crystal & symmetry & case & theory & remark & result \\
\hline
ZnCo$_{2}$Mn & No. 225 & - & PBEsol & - & density of electronic states g(E) within roughly 0.2 eV on either side of the Fermi level 0.986 states/eV per atom; Fermi-surface average of v$_{F}$ 1.644 10⁵ m/s; electron spin polarization in an energy window around E$_{F}$ 66.84 %; VRH shear modulus G 72.74 GPa; VRH Young's modulus 196.1 GPa; C$_{11}$ 240.1 GPa \\
NiAl$_{3}$Zr$_{2}$ & No. 166 & - & PBEsol & - & density of electronic states g(E) within roughly 0.2 eV on either side of the Fermi level 0.998 states/eV per atom \\
BiYLa$_{2}$Te$_{2}$ & No. 44 & uniaxial strain ∥ [001]: -2.4% & LDA & - & density of electronic states g(E) within roughly 0.2 eV on either side of the Fermi level 0.511 states/eV per atom \\
Sn$_{2}$Te$_{3}$ & No. 166 & +2.4% equibiaxial strain in (0001) & LDA & - & density of electronic states g(E) within roughly 0.2 eV on either side of the Fermi level 0.519 states/eV per atom; mean biaxial stress (tension positive) 0.707 GPa \\
NiRuSi & No. 129 & - & PBEsol & - & density of electronic states g(E) within roughly 0.2 eV on either side of the Fermi level 1.114 states/eV per atom; electron spin polarization in an energy window around E$_{F}$ -22.42 %; maximum local spin moment 0.552 μB \\
Co5Ga3 & Cmmm & - & PBEsol & - & density of electronic states g(E) within roughly 0.2 eV on either side of the Fermi level 1.104 states/eV per atom; electron spin polarization in an energy window around E$_{F}$ -44.20 %; maximum local spin moment 1.578 μB; MAE per atom (> 0 for easy axis) 0.011 meV atom⁻¹; MAE density (easy axis if positive) 0.158 MJ/m³; orbital moment of the most magnetic element 0.041 μB \\
GaAs & No. 194 & constrained to the AlAs lattice & LDA (VWN) & - & density of electronic states g(E) within roughly 0.2 eV on either side of the Fermi level 0.393 states/eV per atom; Fermi-surface average of v$_{F}$ 8.548 10⁵ m/s \\
β-Nb2C & P-31m & -3% uniaxial strain along [11-20], other dimensions held & MS-B86bl & - & density of electronic states g(E) within roughly 0.2 eV on either side of the Fermi level 0.419 states/eV per atom \\
La4CoBiSb & Amm2 & -1.5% uniaxial strain along [100] & HSE06 & - & density of electronic states g(E) within roughly 0.2 eV on either side of the Fermi level 0.515 states/eV per atom; strain energy 1.858 meV atom⁻¹; longitudinal stress in uniaxial tension (+) or compression (−) -1.198 GPa \\
TaZr$_{5}$Si$_{4}$ & No. 83 & +2.4% equibiaxial strain in (001) & r²SCAN & - & density of electronic states g(E) within roughly 0.2 eV on either side of the Fermi level 0.615 states/eV per atom; strain energy 17.78 meV atom⁻¹; mean biaxial stress (tension positive) 6.062 GPa \\
CoGe$_{2}$ & No. 12 & - & HSE06 & - & density of electronic states g(E) within roughly 0.2 eV on either side of the Fermi level 0.326 states/eV per atom \\
Pt$_{4}$MgCa$_{2}$Ge$_{3}$ & No. 115 & - & LDA & - & density of electronic states g(E) within roughly 0.2 eV on either side of the Fermi level 0.552 states/eV per atom \\
SrRh4P3 & P4/mmm & - & LDA (VWN) & - & density of electronic states g(E) within roughly 0.2 eV on either side of the Fermi level 0.353 states/eV per atom \\
WCu7 & Fm-3m & on the lattice of WRh7 & PBEsol+SOC & doubtful & density of electronic states g(E) within roughly 0.2 eV on either side of the Fermi level 1.029 states/eV per atom; maximum local spin moment 0.002 μB \\
NbSiSe & No. 129 & -1.6% equibiaxial strain in (001) & HSE06+D3(BJ) & - & density of electronic states g(E) within roughly 0.2 eV on either side of the Fermi level 0.291 states/eV per atom \\
CdAg$_{2}$AuSc$_{4}$ & No. 166 & - & PBEsol & - & density of electronic states g(E) within roughly 0.2 eV on either side of the Fermi level 0.923 states/eV per atom; VRH shear modulus G 35.39 GPa; VRH Young's modulus 94.23 GPa; C$_{11}$ 152.2 GPa; C$_{12}$ 71.49 GPa; C$_{13}$ 55.19 GPa \\